crystal, case, theory, remark, ¹⁷O isotropic hyperfine coupling constant [MHz], smallest-magnitude principal component of the oxygen-17 hyperfine interaction [MHz], ¹⁷O HFC tensor principal value of intermediate magnitude [MHz], largest-magnitude principal value of the ¹⁷O hyperfine tensor [MHz]
a-InGaZnO4 (cooling rate 3 K/ps), "O atom (neighbours Ga at 1.79 Å (which has 3 O), In at 2.08 Å (6 O), Zn at 2.30 Å (5 O); 3.08 Å from the defect) at an O vacancy (charge +1; the missing O was bonded to 2 In, 1 Ga and 1 Zn; nearest metals Ga at 1.6 Å, Zn at 2.0 Å, In at 2.1 Å, In at 2.5 Å and Zn at 3.3 Å)", HSE06 on r²SCAN geometries, not checked against measurements; a learned potential made the glass; this form is never the stable one in HSE06, -7.2, 6.7, 7.5, -35.9